Calculated properties

[DFT (r2SCAN)] hexagonal Sn₂Ga₃NiY₃ in P-62m, hexagonal: mean imaginary part of the interband dielectric function from 800 to 2500 nm = 23
[DFT (r2SCAN)] BaRuAuP in P4/nmm: mean imaginary part of the interband dielectric function from 800 to 2500 nm = 23
[DFT (r2SCAN)] rhombohedral AlGa₁₂Zn₆ in R-3, rhombohedral: mean imaginary part of the interband dielectric function from 800 to 2500 nm = 109
[DFT (r2SCAN)] tetragonal YbF₂ in P4₂/mnm, tetragonal: mean imaginary part of the interband dielectric function from 800 to 2500 nm = 0.28
[DFT (r2SCAN)] monoclinic IrYSi in P2₁/c, monoclinic: mean imaginary part of the interband dielectric function from 800 to 2500 nm = 21
[DFT (r2SCAN)] monoclinic RhNi₂Si₂ in C2/m, monoclinic: mean imaginary part of the interband dielectric function from 800 to 2500 nm = 31
[DFT (r2SCAN)] tetragonal Sn₂PtY in P4/nmm, tetragonal: mean imaginary part of the interband dielectric function from 800 to 2500 nm = 17
[DFT (r2SCAN)] orthorhombic MnErGe in Pnma, orthorhombic: mean imaginary part of the interband dielectric function from 800 to 2500 nm = 24